We ran r²SCAN shifted to the HSE06 gap on wadeite-type K2TiSi3O9 and found that its direct absorption edge (α = 1 μm⁻¹) is 5.27 eV, its calculated absorption onset energy minus bandgap is 0.08 eV, its direct absorption edge (α = 10 μm⁻¹) is 5.42 eV, its α_dir(589 nm) is 0.00 per μm and its ideal solar cell efficiency for a 0.5 μm thick absorber with direct absorption only is 0.0 %.
We ran r²SCAN shifted to the HSE06 gap on SrZn2O3 in Immm and found that its direct absorption edge (α = 1 μm⁻¹) is 3.71 eV, its calculated absorption onset energy minus bandgap is 0.73 eV, its direct absorption edge (α = 10 μm⁻¹) is 4.68 eV, its α_dir(589 nm) is 0.00 per μm and its ideal solar cell efficiency for a 0.5 μm thick absorber with direct absorption only is 0.4 %.
When C13H21NO4S in C2 is calculated with r²SCAN+rVV10 shifted to the HSE06 gap, the direct absorption edge (α = 1 μm⁻¹) is 6.89 eV, the calculated absorption onset energy minus bandgap is 0.35 eV, the direct absorption edge (α = 10 μm⁻¹) is 8.31 eV, the α_dir(589 nm) is 0.00 per μm and the ideal solar cell efficiency for a 0.5 μm thick absorber with direct absorption only is 0.0 %.
When SnGe2F8 in C2/m is calculated with r²SCAN+rVV10 shifted to the HSE06 gap, the direct absorption edge (α = 1 μm⁻¹) is 4.79 eV, the calculated absorption onset energy minus bandgap is 0.11 eV, the direct absorption edge (α = 10 μm⁻¹) is 5.31 eV, the α_dir(589 nm) is 0.00 per μm and the ideal solar cell efficiency for a 0.5 μm thick absorber with direct absorption only is 0.0 %.
When C30H28S2 in P-1 is calculated with r²SCAN+rVV10 shifted to the HSE06 gap, the direct absorption edge (α = 1 μm⁻¹) is 3.45 eV, the calculated absorption onset energy minus bandgap is 0.00 eV, the direct absorption edge (α = 10 μm⁻¹) is 3.48 eV, the α_dir(589 nm) is 0.00 per μm and the ideal solar cell efficiency for a 0.5 μm thick absorber with direct absorption only is 1.5 %.
When cotunnite-type SrH2 in Pnma is calculated with r²SCAN shifted to the HSE06 gap, the direct absorption edge (α = 1 μm⁻¹) is 4.92 eV, the calculated absorption onset energy minus bandgap is 0.75 eV, the direct absorption edge (α = 10 μm⁻¹) is 4.99 eV, the α_dir(589 nm) is 0.00 per μm and the ideal solar cell efficiency for a 0.5 μm thick absorber with direct absorption only is 0.0 %.
When C15H12ClN3O4 in Cc is calculated with r²SCAN+rVV10 shifted to the HSE06 gap, the direct absorption edge (α = 1 μm⁻¹) is 2.89 eV, the calculated absorption onset energy minus bandgap is 0.01 eV, the direct absorption edge (α = 10 μm⁻¹) is 2.94 eV, the α_dir(589 nm) is 0.00 per μm and the ideal solar cell efficiency for a 0.5 μm thick absorber with direct absorption only is 4.4 %.
When ThVO4Br in C2/m is calculated with r²SCAN shifted to the HSE06 gap, the direct absorption edge (α = 1 μm⁻¹) is 3.69 eV, the calculated absorption onset energy minus bandgap is 0.81 eV, the direct absorption edge (α = 10 μm⁻¹) is 4.33 eV, the α_dir(589 nm) is 0.00 per μm and the ideal solar cell efficiency for a 0.5 μm thick absorber with direct absorption only is 1.3 %.
When Yb(SeO3)F in P-1 is calculated with r²SCAN shifted to the HSE06 gap, the direct absorption edge (α = 1 μm⁻¹) is 4.27 eV, the calculated absorption onset energy minus bandgap is 0.11 eV, the direct absorption edge (α = 10 μm⁻¹) is 5.08 eV, the α_dir(589 nm) is 0.00 per μm and the ideal solar cell efficiency for a 0.5 μm thick absorber with direct absorption only is 0.0 %.
When C13H10CdCl2N6 in P-1 is calculated with r²SCAN+rVV10 shifted to the HSE06 gap, the direct absorption edge (α = 1 μm⁻¹) is 3.86 eV, the calculated absorption onset energy minus bandgap is 0.10 eV, the direct absorption edge (α = 10 μm⁻¹) is 4.18 eV, the α_dir(589 nm) is 0.00 per μm and the ideal solar cell efficiency for a 0.5 μm thick absorber with direct absorption only is 0.2 %.
We ran r²SCAN+rVV10 shifted to the HSE06 gap on Cs4MgCl6 in R-3c and found that its direct absorption edge (α = 1 μm⁻¹) is 6.09 eV, its calculated absorption onset energy minus bandgap is 0.03 eV, its direct absorption edge (α = 10 μm⁻¹) is 6.97 eV, its α_dir(589 nm) is 0.00 per μm and its ideal solar cell efficiency for a 0.5 μm thick absorber with direct absorption only is 0.0 %.
We ran r²SCAN shifted to the HSE06 gap on Na2CdHfO4 in P2/m and found that its direct absorption edge (α = 1 μm⁻¹) is 4.60 eV, its calculated absorption onset energy minus bandgap is 0.74 eV, its direct absorption edge (α = 10 μm⁻¹) is 5.27 eV, its α_dir(589 nm) is 0.00 per μm and its ideal solar cell efficiency for a 0.5 μm thick absorber with direct absorption only is 0.0 %.
We ran r²SCAN shifted to the HSE06 gap on FrMgAlF6 in Imma and found that its direct absorption edge (α = 1 μm⁻¹) is 9.16 eV, its calculated absorption onset energy minus bandgap is 0.13 eV, its direct absorption edge (α = 10 μm⁻¹) is 10.14 eV, its α_dir(589 nm) is 0.00 per μm and its ideal solar cell efficiency for a 0.5 μm thick absorber with direct absorption only is 0.0 %.
We ran r²SCAN shifted to the HSE06 gap on Rb6Si10O23 in Amm2 and found that its direct absorption edge (α = 1 μm⁻¹) is 6.51 eV, its calculated absorption onset energy minus bandgap is 0.34 eV, its direct absorption edge (α = 10 μm⁻¹) is 8.30 eV, its α_dir(589 nm) is 0.00 per μm and its ideal solar cell efficiency for a 0.5 μm thick absorber with direct absorption only is 0.0 %.
When K2Mg2SeS2 in C2/m is calculated with r²SCAN+rVV10 shifted to the HSE06 gap, the direct absorption edge (α = 1 μm⁻¹) is 3.93 eV, the calculated absorption onset energy minus bandgap is 1.20 eV, the direct absorption edge (α = 10 μm⁻¹) is 4.55 eV, the α_dir(589 nm) is 0.00 per μm and the ideal solar cell efficiency for a 0.5 μm thick absorber with direct absorption only is 2.3 %.
We ran r²SCAN shifted to the HSE06 gap on Cm3SbO7 in Cmcm and found that its direct absorption edge (α = 1 μm⁻¹) is 3.90 eV, its calculated absorption onset energy minus bandgap is 0.37 eV, its direct absorption edge (α = 10 μm⁻¹) is 5.02 eV, its α_dir(589 nm) is 0.00 per μm and its ideal solar cell efficiency for a 0.5 μm thick absorber with direct absorption only is 0.3 %.